compound, case, functional, remark, result
cyclo[CCHCHCHCH] adsorbed on Al/Ni-terminated NiAl(110) precovered with 12.8 Al per nm², in-plane cell area 0.94 nm², rev-vdW-DF2, -, ΔΦ_ads -0.27 eV; upper end of the adsorbate's harmonic vibrational spectrum 3128 cm⁻¹
star-C4 adsorbed on Al-terminated Al3Ta(110), star-C4: three bare carbon atoms around a fourth, rev-vdW-DF2, -, work function change upon adsorption at one adsorbate per 1.4 nm² 0.30 eV; upper end of the adsorbate's harmonic vibrational spectrum 1323 cm⁻¹
Si3H8 adsorbed on the clean Cu(111) surface, molecularly adsorbed at 1.14 per nm², r2SCAN+rVV10, "partly dissociated, with a bond stretched by over 18%", change in work function on adsorption (ΔΦ) -0.44 eV
Al(C2H5)3 adsorbed on Al-terminated θ-CuAl2(001) precovered with 1.1 dmap per nm², "1.83 nm² cell, dmap: 1-dimethylamino-2-propoxide", rev-vdW-DF2, it may split as it lands, ΔΦ_ads 0.27 eV; upper end of the adsorbate's harmonic vibrational spectrum 2999 cm⁻¹